natively oxidised molybdenum (modelled by amorphous MoO3 with 4.1 OH per square nanometre) against amorphous SiO2 with 4.1 OH per square nanometre, initial uptake of bis(ethylbenzene)molybdenum with no inhibitor, partial pressure of the precursor: 10 Pa by transition-state theory on optB88-vdW//r²SCAN+rVV10 (no better than guessing on published processes) (remark: r2SCAN+rVV10 missed its lab check on sticking probabilities; first steps on ideal surfaces, not a film's selectivity; one patch of a glass that a learned potential made; the limits are for a further step that takes 1 s or no time; the slab has a lower form; this approach missed its lab check on selectivity; uptake on SiO2 is rough; uptake on oxidised Mo may be too high) => lower bound of log10 of the oxidized-Mo-to-SiO2 uptake-rate ratio at 150 °C 0.0, lower bound of log10 of the oxidized-Mo-to-SiO2 uptake-rate ratio at 250 °C 2.0, lower bound of log10 of the oxidized-Mo-to-SiO2 uptake-rate ratio at 350 °C 2.6, upper estimate of the log10 relative uptake rate, surface-oxidized Mo versus SiO2, at 150 °C 3.2, upper estimate of the log10 relative uptake rate, surface-oxidized Mo versus SiO2, at 250 °C 6.3, upper estimate of the log10 relative uptake rate, surface-oxidized Mo versus SiO2, at 350 °C 8.4